Computed values

NiSr3O4 (#58) / r²SCAN+U / density: 5.40 g/cm³ / energy above competing phases: 39 meV/atom
TiCa3OS4 (#63) / r²SCAN / density: 2.70 g/cm³ / energy above competing phases: 89 meV/atom / cohesive energy: 5.20 eV/atom / states at Fermi level: 0.06 per eV per atom
CBi (#3) / r²SCAN+rVV10 / density: 8.46 g/cm³ / energy above competing phases: 19 meV/atom / cohesive energy: 5.11 eV/atom / states at Fermi level: 0.07 per eV per atom
TiTa3N6 (C2/m) / r²SCAN / density: 9.42 g/cm³ / cohesive energy: 6.92 eV/atom / states at Fermi level: 0.196 per eV per atom
SnSrNa2Se4 (#121) / r²SCAN+rVV10 / density: 4.16 g/cm³ / energy above competing phases: 48 meV/atom / cohesive energy: 3.57 eV/atom
AlLuB2O6 (#15) / r²SCAN / density: 6.28 g/cm³ / energy above competing phases: 32 meV/atom / cohesive energy: 6.86 eV/atom
FeMg2O3 (#11) / r²SCAN+U / density: 4.39 g/cm³ / energy above competing phases: 15 meV/atom
Ti4Nb2N7 (P-4m2) / r²SCAN / density: 6.10 g/cm³ / cohesive energy: 6.64 eV/atom / states at Fermi level: 0.276 per eV per atom
In3Sr2N2 (#59) / r²SCAN / density: 5.46 g/cm³ / energy above competing phases: 81 meV/atom / cohesive energy: 3.40 eV/atom / states at Fermi level: 0.33 per eV per atom
Zr3C (P-3m1) / r²SCAN / density: 6.19 g/cm³ / energy above competing phases: 115 meV/atom / cohesive energy: 6.61 eV/atom / states at Fermi level: 0.61 per eV per atom
AlHfBa (#63) / PBEsol / density: 5.80 g/cm³ / states at Fermi level: 0.70 per eV per atom
Hf2V5Ni3 (Cmcm) / r²SCAN / density: 9.27 g/cm³ / energy above competing phases: 104 meV/atom / cohesive energy: 5.17 eV/atom / states at Fermi level: 0.82 per eV per atom